Simulation summary

[r2SCAN+U] Mn3Cr2Ge3O12 (Ia-3d, cubic): enthalpy of formation = -2.09 eV per atom
[HSE06 fit to orders, Monte Carlo] copper zinc iron oxide Cu3ZnFe8O16 (P1, triclinic), transition: Curie: Curie temperature from HSE06 energy mapping = 555 K
[HSE] KBiScOsO6 (P21): calculated minimum direct energy gap = 2.23 eV, D_calc = 7.34 g/cm3
[r2SCAN+DMFT at 600 K with a fixed double counting] Fe-Pd-Al compound FePd3Al4 (Im-3m, cubic), double counting: fixed, bands: r2scan, kelvin: 600: magnetic-ion PDOS normalized to the total DOS at the poorer DMFT gap edge (0 when the gap is absent or determined by a wide band) = 0.00 %
[r²SCAN] Ca-Cu-In compound Ca2CuIn (P2_1/m, monoclinic): D_calc = 4.04 g/cm3, energy relative to competing phases = 36 meV per atom, E_coh = 2.95 eV per atom, density of states at the Fermi level = 0.51 per eV per atom
[r2SCAN+U+rVV10] cobalt indium fluoride CoInF7 (P1, triclinic): calculated minimum direct energy gap = 2.47 eV
[r2SCAN+rVV10] magnesium zirconium selenide Mg2ZrSe4 (Cmmm, orthorhombic): mean atomic volume = 23.1 Å³ per atom
[r²SCAN] Mn-Ru compound MnRu3 (Pmmn, orthorhombic), (010) surface: electron work function = 4.79 eV
[r2SCAN+rVV10] SnSF2 (P-6m2, hexagonal): enthalpy of formation = -1.84 eV per atom
[r²SCAN] zinc gold fluoride Zn3Au2F12 (P-1, triclinic), non-spin-polarized: mean atomic volume = 13.3 Å³ per atom
[r²SCAN] NiAl3SiN5 (Pbam, orthorhombic), non-spin-polarized: enthalpy of formation = -1.04 eV per atom
[r²SCAN] manganese cobalt boride MnCoB (Fmmm, orthorhombic): maximum magnetic moment on an individual atom = 2.86 μ_B, spontaneous magnetization = 0.80 T, spin polarization ratio at the Fermi energy (absolute value) = 52 %, min(E_non-FM) − EFM = -25 meV per magnetic atom
[r²SCAN] Ti2MnFeRuCu (P4/nmm): net magnetization = 0.09 Bohr magnetons per atom
[r²SCAN] Sc4Fe3CuSn4 (Pm): enthalpy of formation = -0.38 eV per atom
[PET-MAD corrected by r2SCAN+U, by classical dynamics at 300 K] CoAlO3 (R3c), temperature: 800: αL(300 K) from MD with a DFT-corrected MLIP = 8.3 10⁻⁶/K
[r²SCAN] hafnium nitride HfN (P6_3/mmc, hexagonal), non-spin-polarized: D_calc = 13.75 g/cm3, E_coh = 7.49 eV per atom, density of states at the Fermi level = 0.099 per eV per atom [experimental value: HfN (Fm-3m): density = 13840 kg/m³; HfN (cubic, Fm-3m): cohesive energy = 7.57 eV per atom (atomization energy from thermochemical data at 298 K)]
[r²SCAN] Ti-Mo-Mn-Al compound Ti3MoMn6Al2 (P3m1, trigonal), (20-21) surface: surface energy = 2.18 J/m²
[r²SCAN] Sc-Sn compound Sc2Sn (P6_3/mmc, hexagonal): D_calc = 5.09 g/cm3, energy relative to competing phases = 32 meV per atom, E_coh = 4.41 eV per atom, density of states at the Fermi level = 0.46 per eV per atom
[HSE] silver tungsten oxide Ag3W2O8 (C2/m, monoclinic) (remark: the magnetic order is undecided): maximum magnetic moment on an individual atom = 0.53 μ_B, spontaneous magnetization = 0.05 T
[r²SCAN] iron silicide Fe9Si (I4_1/a, tetragonal), (211) surface: surface energy = 2.68 J/m²
[r²SCAN] Fe4Al2O9 (P-3c1): bulk modulus B0 = 226 GPa
[r²SCAN] Ga2MoO6 (Pbcn): D_calc = 5.86 g/cm3, energy relative to competing phases = 51 meV per atom, E_coh = 5.18 eV per atom
[a test of r2SCAN's magnetic order (no splitting calculated)] Li3YMn2Zr2N6 (P3m1) (remark: not an altermagnet): mean altermagnetic spin-splitting energy calculated with the HSE06 hybrid functional = 0.000 eV
[r2SCAN+U+rVV10] Cu3FeGaRh3O9 (P3m1, trigonal) (remark: the magnetic order is undecided): maximum magnetic moment on an individual atom = 3.60 μ_B, spontaneous magnetization = 0.00 T
[r²SCAN] ScHf7NiPd9Sn8 (R3m, rhombohedral): D_calc = 10.44 g/cm3, energy relative to competing phases = 70 meV per atom, E_coh = 5.18 eV per atom, density of states at the Fermi level = 0.43 per eV per atom
[r²SCAN] NaCa6Mn7Te14 (P2/c): net magnetization = 0.00 Bohr magnetons per atom
[r²SCAN] Ca2Mg3CdNiS7 (P1): spin-spiral energy gain over the lowest collinear state = 0.0 meV per magnetic atom, fraction of the spin-twist energy cost canceled by competing exchange interactions = 15 %, spin-spiral turn angle between the closest neighbors that turn, measured from collinear alignment = 0.00 °, magnitude of the spin-spiral wave vector q = 0 ° per nm
[HSE] MgGa2SiAs4 (I-42m, tetragonal): calculated minimum direct energy gap = 1.61 eV
[r2SCAN+U] Ti3Ru2Ir3Si2O20 (Cmmm, orthorhombic): D_calc = 7.23 g/cm3, energy relative to competing phases = 60 meV per atom, density of states at the Fermi level = 0.14 per eV per atom
[r2SCAN+rVV10] cobalt aluminum sulfide Co2Al2S5 (P1, triclinic): net magnetization = 0.08 Bohr magnetons per atom
[r2SCAN+rVV10] CuMgAlTe3 (P21/c): D_calc = 5.15 g/cm3, energy relative to competing phases = 96 meV per atom, E_coh = 3.38 eV per atom
[r2SCAN+U] nickel hafnium oxide NiHf2O5 (P2_1/c, monoclinic): D_calc = 9.38 g/cm3, energy relative to competing phases = 69 meV per atom